Simulation summary

Crystal, System, Theory, Remark, Result
Ruddlesden-Popper Sr2TiO4 with 1 Sn for Ti in 4 formula units, "stress-free, space group P4/m", DFT-PBEsol, not checked against measurements, "lowest zone-center optical phonon frequency of the 28-atom cell without LO-TO splitting 40 1/cm; highest optic-mode wavenumber at the Brillouin-zone centre (cell of 28 atoms, LO–TO splitting omitted) 822 1/cm"
oxygen-deficient Al-doped rutile TiO2 (2 Ti-site Al and 1 O vacancy in 16 f.u.), "lowest arrangement found, (110) film clamped to the lattice of IrO2, space group Cm", DFT-PBEsol, not checked against measurements; the rutile cell can't hold a distortion that may lower it; for one orientation of the dopants, "lowest zone-center optical phonon frequency of the 47-atom cell without LO-TO splitting 63 1/cm; highest optic-mode wavenumber at the Brillouin-zone centre (cell of 47 atoms, LO–TO splitting omitted) 868 1/cm"
LaScO3 in its perovskite form, "(001) film at +1% biaxial strain, space group P21/m", DFT-PBEsol, not checked against measurements, "lowest zone-center optical phonon frequency of the 20-atom cell without LO-TO splitting 89 1/cm; highest optic-mode wavenumber at the Brillouin-zone centre (cell of 20 atoms, LO–TO splitting omitted) 650 1/cm"
rutile cell of 8 TiO2 formula units with substitution of 2 La for Ti and 2 Cl for O, "lowest arrangement found, stress-free, space group P1", DFT-PBEsol, not checked against measurements; the rutile cell is probably only metastable; the rutile cell is partly reconstructed, "lowest zone-center optical phonon frequency of the 24-atom cell without LO-TO splitting 48 1/cm; highest optic-mode wavenumber at the Brillouin-zone centre (cell of 24 atoms, LO–TO splitting omitted) 800 1/cm"